Computed values

According to r2SCAN with independent particles and r2SCANh's gap, at 1000 nm, hexagonal WN2 in P6_422 (gap: own, wavelength: 1000, thickness: 500) has a refractive index at 1000 nm, if that lies below the direct gap of 3.02 and a birefringence at 1000 nm, if that lies below the direct gap of 0.164.